DFT results

VASP (PBEsol, Makov-Payne) predicts that a single Nb dopant in the polar phase of HfO2 at a relative chemical potential Δμ(O) of −3.5 eV has a first-electron lattice relaxation energy E_rel of 0.791 eV, an optical ionization energy of the first trapped electron of 2.18 eV and a BE of 0.000 eV.